Simulation summary

step CH3OH* + F* → CH3O* + HF* on Rh(111) with a preadsorbed F coverage of 9.9 nm⁻², 1.01 nm² surface supercell / harmonic transition-state theory on RPBE//rev-vdW-DF2 / log10 of the forward rate constant in s⁻¹ (200 °C, per site at unit coverages) 5.7 / log10 of the forward rate constant in s⁻¹ (300 °C, per site at unit coverages) 7.1 / log10 of the forward rate constant in s⁻¹ (400 °C, per site at unit coverages) 8.1
elementary step cyclo[CH(O)CHCH2CH2CHCH]* + O* -> cyclo[CH(O)CHCHCH2CHCH]* + OH* on the Ir(100) surface / harmonic transition-state theory on rev-vdW-DF2 (remark: this method missed its lab check on barriers) / log10 of the forward rate constant in s⁻¹ (200 °C, per site at unit coverages) 2.7 / log10 of the forward rate constant in s⁻¹ (300 °C, per site at unit coverages) 4.5 / log10 of the forward rate constant in s⁻¹ (400 °C, per site at unit coverages) 5.7 / log10 of the backward rate constant in s⁻¹ (300 °C, per site at unit coverages) -0.3
reaction Ru(acac)2(CO)2* → Ru(acac)2(CO)* + CO* on Ru(10-15), acac: acetylacetonate / harmonic transition-state theory on rev-vdW-DF2 (remark: this method missed its lab check on barriers; no saddle, as the path falls straight to the products) / log10 of the forward rate constant in s⁻¹ (200 °C) 11.7 / log10 of the forward rate constant in s⁻¹ (300 °C) 11.9 / log10 of the forward rate constant in s⁻¹ (400 °C) 11.9 / log10 of the backward rate constant in s⁻¹ (300 °C, per site at unit coverages) -10.2 / log10 of the reaction probability per collision from the gas (300 °C) 0.0